Simulation summary

Calculations on a sodium atom occupying a boron lattice site (NaB) in cubic boron arsenide (F-43m, #216) (net charge -2, off-centre Na in the optimised geometry, akin to an interstitial with an adjacent vacancy) with hybrid DFT (HSE06) (remark: from a small supercell, whose images affect the defect strongly; rough, as a distortion around the defect is nearly unstable) yield a Na–B stretching force constant for the 3 nearest B atoms among the neighbors of Na and of its initial site of 3.4 eV/Å², a Na–As stretching force constant for the 3 nearest As atoms among the neighbors of Na and of its initial site of 8.9 eV/Å², a radial force constant for the 4th to 6th shortest Na–As contacts (counting As atoms neighbouring Na or its unrelaxed site) of 2.7 eV/Å² and a Na–As bond-stretching force constant (7th closest As atom among the neighbours of Na and of its original site) of 0.1 eV/Å².